{"compound": "gaseous ReF4⁻", "system": "triplet, anion of: rhenium tetrafluoride", "method": "r²SCAN-D4//ωB97X-D3(BJ)", "remark": "a ground state's spin is unsure", "electronic energy of the quintet relative to the triplet [eV]": 0.08}
{"compound": "gaseous Ru(NH2)2", "system": "name: diamidoruthenium", "method": "PBE0-D3(BJ)//ωB97X-D3(BJ)", "remark": "a ground state's spin is unsure", "electronic energy of the quintet relative to the triplet [eV]": 0.09}
{"compound": "gaseous MoOBr⁻", "system": "triplet, anion of: bromooxomolybdenum", "method": "ωB97M-V//ωB97X-D3(BJ)", "remark": "a ground state's spin is unsure", "electronic energy of the quintet relative to the triplet [eV]": 0.07}
{"compound": "gaseous Mo(MeCp)(CO)⁻", "system": "triplet, anion of: carbonyl(methylcyclopentadienyl)molybdenum", "method": "B2GP-PLYP-D3(BJ)//ωB97X-D3(BJ)", "remark": "a ground state's spin is unsure; spin-contaminated; an electronic state is unsure", "electronic energy of the quintet relative to the triplet [eV]": 0.04}
{"compound": "gaseous RuBr3⁺", "system": "triplet, cation of: ruthenium tribromide", "method": "ωB97M-V//ωB97X-D3(BJ)", "remark": "a ground state's spin is unsure", "electronic energy of the quintet relative to the triplet [eV]": 0.08}
{"compound": "gaseous Mo(allyl)2", "system": "name: bis(allyl)molybdenum", "method": "PBE0-D3(BJ)//ωB97X-D3(BJ)", "remark": "a ground state's spin is unsure", "electronic energy of the quintet relative to the triplet [eV]": 0.22, "E_el(S = 0) − E_el(S = 1) [eV]": 0.34}
{"compound": "gaseous Ru(NMe2)2", "system": "name: bis(dimethylamido)ruthenium", "method": "B2GP-PLYP-D3(BJ)//ωB97X-D3(BJ)", "electronic energy of the quintet relative to the triplet [eV]": 0.40}
{"compound": "gaseous V(OH)2⁻", "system": "triplet, anion of: dihydroxovanadium", "method": "ωB97M-V//ωB97X-D3(BJ)", "remark": "a ground state's spin is unsure; spin-contaminated", "electronic energy of the quintet relative to the triplet [eV]": 0.27}
{"compound": "gaseous RhOBr2⁺", "system": "triplet, cation of: dibromooxorhodium", "method": "B2GP-PLYP-D3(BJ)//ωB97X-D3(BJ)", "electronic energy of the quintet relative to the triplet [eV]": 1.88}
{"compound": "gaseous WCl2(OH)⁻", "system": "triplet, anion of: dichloro(hydroxo)tungsten", "method": "ωB97M-V//ωB97X-D3(BJ)", "remark": "a ground state's spin is unsure", "electronic energy of the quintet relative to the triplet [eV]": 0.04}
{"compound": "gaseous RuMeCl2⁺", "system": "triplet, cation of: dichloro(methyl)ruthenium", "method": "r²SCAN-D4//ωB97X-D3(BJ)", "remark": "a ground state's spin is unsure", "electronic energy of the quintet relative to the triplet [eV]": -0.09}
{"compound": "gaseous RuMeCl2⁻", "system": "triplet, anion of: dichloro(methyl)ruthenium", "method": "r²SCAN-D4//ωB97X-D3(BJ)", "electronic energy of the quintet relative to the triplet [eV]": 0.44}